Simulation summary

Calculations on the recoil ejection of F from the surface of initially clean Mo(110) surface with F at a coverage of 14.3 × 10¹⁴ cm⁻² (kick along the outward normal to the F atom, which has 2 F-Mo bonds to the surface and is outermost, 0.84 nm² cell at 0 K) with r²SCAN molecular dynamics (remark: not checked against measurements) yield an outward E_kin of F after escape (estimate for 5.598 eV recoil) of 0.26 eV and an outward E_kin of F after escape (estimate for 7.51 eV recoil) of 2.18 eV.